Calculated properties

Calculations on the reaction O-H* + SiH(NMe2)3 → O-SiH(NMe2)2* + HNMe2 (first ligand exchange) on hydroxylated ZnO(10-10) (wurtzite) with 3.0 terminal OH, 3.0 bridging OH and 3.0 H₂O per square nanometre (1.34 nm² cell) with RPBE//r²SCAN+rVV10 (remark: not checked against measurements; the by-product is still bonded) yield a reaction energy excluding product desorption (separated reactants to adsorbed products) of 1.56 eV and a product desorption energy of -1.33 eV.

With hybrid DFT (HSE06), we obtain for an N-vacancy–2F complex near the interface of a Si₃N₄ overlayer on the polar Al₀.₂₅Ga₀.₇₅N faces (1.2 Å into the amorphous Si3N4 from interface 1, the metal face, (0001), of Al0.25Ga0.75N against Si3N4) (remark: one site in one model; shallow levels aren't counted) a stable charge state q for EF anywhere in the Al₀.₂₅Ga₀.₇₅N band gap of 1 e.

Calculations on Zn on Ta's site in amorphous Ta50N32O18 (mean over sites) with PBEsol on r²SCAN geometries (remark: not checked against measurements; a learned potential made the glass) yield an E_f of the substitutional defect relative to bulk Zn and bulk Ta of 1.19 eV.

With r²SCAN on HSE06 geometries, we obtain for substitutional aluminum on the silicon site next to a lithium interstitial defect (Al(Si)–Liᵢ) in low quartz (silicon(IV) oxide) (charge -1, spin 1/2, about C1 symmetry, nucleus: Si with 4 O at 1.63 to 1.70 Å and 1 Li at 2.62 Å, 2.65 Å from the atom with the most spin) (remark: this charge is never the stable one) a ∫(ρ↑ − ρ↓) dV over the atom's Voronoi cell of 0.186 electrons.

With HSE06 on r²SCAN geometries, we obtain for an In atom (bonded to 5 O at 2.11 to 2.19 Å) in amorphous InZnO_x (In/Zn = 1/2) (defect-free, quenched sample 7) (remark: such values missed their lab check, which had only other elements; a learned potential made the glass) a ¹¹⁵In C_Q of 177 MHz.

Calculations on an H atom (neighbours Zn at 1.67 Å (which has 3 O), Zn at 1.74 Å (4 O), Zn at 2.22 Å (4 O); nearest O at 2.41 and 2.65 Å) at interstitial H (charge -1; as H on metal; nearest metals Zn at 1.7 Å, Zn at 1.7 Å, Zn at 2.2 Å, Zn at 2.8 Å and Zn at 3.4 Å) in amorphous GaZnO_x (Ga/Zn = 1/5) with HSE06 on r²SCAN geometries (remark: such values missed their lab check, which had only other elements; a learned potential made the glass; usually not the lowest form at this charge) yield a quadrupolar coupling C_Q(²H) of 0.054 MHz and an asymmetry parameter of the nuclear quadrupole interaction of 0.25.

With r²SCAN molecular dynamics, we obtain for the recoil ejection of N from the surface of initially clean Cu(111) with 4.6 N atoms added per nm² (kick along the outward normal to the N atom, which has 4 N-Cu bonds to the surface and lies 0.03 Å below the highest atom, 0.66 nm² cell at 0 K, one trajectory after a recoil of 5.551 eV) a largest force drawing N back toward the surface of 4.30 eV/Å, a height of the N atom above its initial position when the force peaks of 0.89 Å, a θ_exit (from the surface normal, as the N comes clear) of 27 °, a kinetic energy of N parallel to the surface at the moment of escape of 0.12 eV, a lattice kinetic energy as the departing N atom clears the slab of 0.20 eV and a largest slab-atom displacement at the moment the ejected N comes clear of 0.31 Å.

With LAK with a full core hole on r²SCAN geometries, we obtain for an O atom (neighbours Ga at 1.87 Å (which has 4 O), Ga at 1.90 Å (5 O), Zn at 2.00 Å (4 O)) in amorphous InGaZnO_x (In/Ga/Zn molar ratio 1/4/1) (defect-free, quenched sample 4, 1 eV broadening, energy scale calibrated to ZnO's measured peak) (remark: not checked against measurements; a learned potential made the glass) an O K-edge absorption cross section at the 1st of 3 peaks of 1.11 Mb, a σ_peak (O K-edge, 2nd of 3 peaks) of 0.97 Mb and an O K-edge absorption cross section at the 3rd of 3 peaks of 0.37 Mb.